Simulation summary

CaAg3 (Pmmn) | r2SCAN | calcium electric field gradient (V_zz): -0.21 ×10²¹ V/m² | Ca-site field-gradient asymmetry parameter: 0.15 | unsigned quadrupole coupling constant (QCC) of Ca: 0.207 MHz | highest nuclear quadrupole resonance frequency of calcium: 0.044 MHz